Simulation summary

1. bare Ru(0001) surface relative to amorphous HfO2 with 6.7 OH nm⁻², initial uptake of HfCl4 after the inhibitor 3-hexyne (100 Pa; a full layer wherever it stays), gas-phase precursor at a pressure of 10 Pa: transition-state theory on optB88-vdW//r²SCAN+rVV10 (no better than guessing on published processes) (remark: r2SCAN+rVV10 missed its lab check on sticking probabilities; first steps on ideal surfaces, not a film's selectivity; one patch of a glass that a learned potential made; the limits are for a further step that takes 1 s or no time; this approach missed its lab check on selectivity; uptake on HfO2 may be too high; uptake on Ru(0001) is rough) lower bound on the uptake rate on Ru(0001) relative to that on HfO2 at 150 °C, as log10 -20.8, lower bound on the uptake rate on Ru(0001) relative to that on HfO2 at 250 °C, as log10 -20.1, lower bound on the uptake rate on Ru(0001) relative to that on HfO2 at 350 °C, as log10 -19.6, upper limit of log10(R_Ru(0001)/R_HfO2) for uptake at 150 °C -13.2, upper limit of log10(R_Ru(0001)/R_HfO2) for uptake at 250 °C -11.6, upper limit of log10(R_Ru(0001)/R_HfO2) for uptake at 350 °C -10.4